crystal  symmetry  theory  result
CrVO4-type thallic phosphate  -  r²SCAN shifted to the HSE06 gap  zero-frequency electronic refractive index 1.85; electronic part of the relative permittivity (ε_el) 3.41; refractive index n (λ = 589 nm) 1.89; optical anisotropy Δn in the long-wavelength limit 0.080; double refraction for 589 nm light 0.087; direct absorption onset at α = 1 μm⁻¹ 4.26 eV
RbMnCmWO6  P21  r²SCAN+U  formation energy -2.60 eV/atom